Simulation summary

Task: estimate the DFT-HSE06 result for the (11-20) surface of CaLaPTe (R3m) (6.5 Å film).
Answer: ionization energy 4.00 eV

Task: estimate the vdW-DF3-opt1 result for Hf2Nb2SeS3Te4 (P1) (remark: doubtful: it includes the strain energy of another functional's geometry).
Answer: E_form -0.97 eV atom⁻¹

Q: What does DFT (LDA) give for the (110) monoclinic Ag8Zn2Ga surface (#12) (7.8 Å thick layer)?
A: The work function is 4.59 eV.

Q: What does GW (G₀W₀@r2SCAN) give for a neutral oxygen vacancy (site 2 of 2) in rhombohedral Mn3WO6 (#146) (cell size N_atoms = 40)?
A: The theoretical largest E_g near the Fermi energy is 1.950 eV and the theoretical energy gap between occupied and unoccupied states is 1.950 eV.

Task: estimate the PET-OMat-S (machine-learned potential) result for the (010) surface of Pd5Au (C2/m) (8.3 Å film).
Answer: surface formation energy 1.53 J/m^2

Task: estimate the DFT-PBEsol result for orthorhombic Li5ReN4 (#59).
Answer: median of the optical transition energies 5.888 eV

Q: What does DFT-PBEsol give for a silver substitutional on rhodium in orthorhombic TaRhSi (#62) (Ag doping level: 12.5%)?
A: The average DOS within approximately ±0.4 eV of the Fermi level is 0.390 states/eV per atom.

Q: What does DFT-r2SCAN give for a neutral chlorine vacancy (4-fold site) in orthorhombic CsPb2Cl5 (#71) (cell size N_atoms = 32)?
A: The net magnetic moment of the simulation cell (spin only) is 1 μ_B and the maximum local spin moment is 0.165 μ_B.

Q: What does DFT-HSE06 give for the (001) tetragonal AuAl surface (#129) (21.0 Å thick layer)?
A: The average DOS within approximately ±0.2 eV of the Fermi level is 0.220 states/eV per atom.

Q: What does optPBE-vdW give for the (001) orthorhombic PrNiGe2 surface (#63) (4.2 Å thick layer) (remark: doubtful: it includes the strain energy of another functional's geometry)?
A: The surface formation energy is 1.07 J/m^2.

Q: What does DFT-r2SCAN give for the (100) tetragonal Nb2TiMoC4 surface (#119) (6.6 Å thick layer)?
A: The work function is 3.67 eV.

Q: What does DFT-r2SCAN give for a nickel substitutional on aluminum in orthorhombic CuHg2AlTe4 (#31) (1 in every 4 substituted) (remark: doubtful)?
A: The substitutional energy is 1.76 eV.